Simulation summary

[r2SCAN+rVV10] Ga(NMe2)3 adsorbed on fluorinated bixbyite In2O3(111), with 10.1 F per nm², non-dissociative adsorption, θ = 0.56 nm⁻² (remark: the gap nearly closes, so it's sensitive to the cell and method; one of several forms of this termination; a bond of the surface opens): shortest adsorbate–surface N–In distance = 2.24 angstrom, shortest adsorbate–surface Ga–F distance = 1.88 angstrom, largest Δr(Ga–N) upon adsorption = 0.136 angstrom, largest Δr(C–N) upon adsorption = 0.049 angstrom, largest Δr(C–H) upon adsorption = -0.014 angstrom